Simulation summary

According to HSE06 + SOC, holes in AgBi2Se3Cl (P21/m) has a Seebeck coefficient (1e+18 cm⁻³ doping, 600 K) of 704 μV/K, a Seebeck coefficient (1e+19 cm⁻³ doping, 600 K) of 508 μV/K, a Seebeck coefficient (1e+20 cm⁻³ doping, 600 K) of 311 μV/K and a Seebeck coefficient (1e+21 cm⁻³ doping, 600 K) of 119 μV/K.
According to HSE06 + SOC, holes in InBa2O3Br (P4/nmm) has a Seebeck coefficient (1e+18 cm⁻³ doping, 600 K) of 604 μV/K, a Seebeck coefficient (1e+19 cm⁻³ doping, 600 K) of 406 μV/K, a Seebeck coefficient (1e+20 cm⁻³ doping, 600 K) of 209 μV/K and a Seebeck coefficient (1e+21 cm⁻³ doping, 600 K) of 46 μV/K.
At the HSE06 + SOC level, electrons in Ru2SbAs3 (Pm) shows a Seebeck coefficient (1e+18 cm⁻³ doping, 600 K) of -561 μV/K, a Seebeck coefficient (1e+19 cm⁻³ doping, 600 K) of -403 μV/K, a Seebeck coefficient (1e+20 cm⁻³ doping, 600 K) of -216 μV/K and a Seebeck coefficient (1e+21 cm⁻³ doping, 600 K) of -84 μV/K.
At the r2SCAN + SOC level, electrons in Zr(AsO4)F (C2/m) shows a Seebeck coefficient (1e+18 cm⁻³ doping, 600 K) of -774 μV/K, a Seebeck coefficient (1e+19 cm⁻³ doping, 600 K) of -576 μV/K, a Seebeck coefficient (1e+20 cm⁻³ doping, 600 K) of -379 μV/K and a Seebeck coefficient (1e+21 cm⁻³ doping, 600 K) of -192 μV/K.
According to HSE06 + SOC, holes in Rb2Hg2PdCl8 (C2/m) has a Seebeck coefficient (1e+18 cm⁻³ doping, 600 K) of 722 μV/K, a Seebeck coefficient (1e+19 cm⁻³ doping, 600 K) of 524 μV/K, a Seebeck coefficient (1e+20 cm⁻³ doping, 600 K) of 324 μV/K and a Seebeck coefficient (1e+21 cm⁻³ doping, 600 K) of 118 μV/K.
At the HSE06 + SOC level, holes in paradamite (Zn2AsO5H) shows a Seebeck coefficient (1e+18 cm⁻³ doping, 600 K) of 786 μV/K, a Seebeck coefficient (1e+19 cm⁻³ doping, 600 K) of 587 μV/K, a Seebeck coefficient (1e+20 cm⁻³ doping, 600 K) of 389 μV/K and a Seebeck coefficient (1e+21 cm⁻³ doping, 600 K) of 191 μV/K.
According to HSE06 + SOC, electrons in Ba3Y2WO9 (P-3m1) has a Seebeck coefficient (1e+18 cm⁻³ doping, 600 K) of -722 μV/K, a Seebeck coefficient (1e+19 cm⁻³ doping, 600 K) of -524 μV/K, a Seebeck coefficient (1e+20 cm⁻³ doping, 600 K) of -332 μV/K and a Seebeck coefficient (1e+21 cm⁻³ doping, 600 K) of -153 μV/K.
According to HSE06 + SOC, holes in PtIn6Ga2O8 (Fm-3m) has a Seebeck coefficient (1e+18 cm⁻³ doping, 600 K) of 807 μV/K, a Seebeck coefficient (1e+19 cm⁻³ doping, 600 K) of 609 μV/K, a Seebeck coefficient (1e+20 cm⁻³ doping, 600 K) of 410 μV/K and a Seebeck coefficient (1e+21 cm⁻³ doping, 600 K) of 209 μV/K.
According to r2SCAN + SOC, holes in ScCuBa2O4 (P4/mmm) has a Seebeck coefficient (1e+18 cm⁻³ doping, 600 K) of 842 μV/K, a Seebeck coefficient (1e+19 cm⁻³ doping, 600 K) of 644 μV/K, a Seebeck coefficient (1e+20 cm⁻³ doping, 600 K) of 446 μV/K and a Seebeck coefficient (1e+21 cm⁻³ doping, 600 K) of 252 μV/K.
According to HSE06 + SOC, electrons in Ga4CdAs4Se (R3m) has a Seebeck coefficient (1e+18 cm⁻³ doping, 600 K) of -242 μV/K and a Seebeck coefficient (1e+19 cm⁻³ doping, 600 K) of -93 μV/K.
At the r2SCAN + SOC level, electrons in monoclinic double perovskite MoCaSr2O6 shows a Seebeck coefficient (1e+18 cm⁻³ doping, 600 K) of -715 μV/K, a Seebeck coefficient (1e+19 cm⁻³ doping, 600 K) of -517 μV/K, a Seebeck coefficient (1e+20 cm⁻³ doping, 600 K) of -322 μV/K and a Seebeck coefficient (1e+21 cm⁻³ doping, 600 K) of -145 μV/K.
At the HSE06 + SOC level, holes in beta-gallium oxyhydroxide shows a Seebeck coefficient (1e+18 cm⁻³ doping, 600 K) of 806 μV/K, a Seebeck coefficient (1e+19 cm⁻³ doping, 600 K) of 608 μV/K, a Seebeck coefficient (1e+20 cm⁻³ doping, 600 K) of 410 μV/K and a Seebeck coefficient (1e+21 cm⁻³ doping, 600 K) of 222 μV/K.